luzonite Al0.25Ga0.75As was studied in DFT-HSE06 (remark: doubtful: it includes the strain energy of another functional's geometry), where its mixing enthalpy with respect to F-43m GaAs and F-43m AlAs equals 2.045 meV per atom.